HSE06 predicts that Mg4Sn3GeN8 (P1) has an enthalpy of mixing ΔH_mix from the Pna21 end members MgGeN2 and MgSnN2 of 9.848 meV/atom.
OFR2 predicts that Ge substituting for In in InGa3 (P4mm) (1 in 8) (remark: doubtful: it includes the strain energy of another functional's geometry) has a substitution energy E_sub of 0.47 eV.
HSE06 gives ZrAg4 (C2/m) a mean atomic volume of 18.4 Å3/atom.
r2SCAN+D4 predicts that AgInS2 (silver indium sulfide) (Pmn2_1) has an electronic DOS in a window of about ±0.2 eV centered on the Fermi energy of 0.037 states/eV per atom.
r2SCAN predicts that a neutral copper monovacancy (next to 8 Au and 6 Cu) in MgAu5Cu4 (P4/mmm) (40-site supercell, all Δμ = 0 relative to the elemental phases) has a ΔE_f of 0.50 eV.
r2SCAN+D4+SOC predicts that a free-standing 2D crystal of CuBi (Pmma) (1 ML) has a cleavage energy E_cl of 0.38 J m⁻².
r2SCAN predicts that neutral antisite gallium on the zinc sublattice in ScZnGa5 (P4/mmm) (28-atom supercell) has an average outward relaxation of the first-neighbor shell around the defect of 0.026 Å and a greatest distance moved by any host atom of 0.026 Å.
rMS-RPBEl gives Cd substituting for Mg in Mg2Pd3Sn3 (P63/mcm) (1 in 8) an electronic DOS in a window of about ±0.4 eV centered on the Fermi energy of 0.328 states/eV per atom.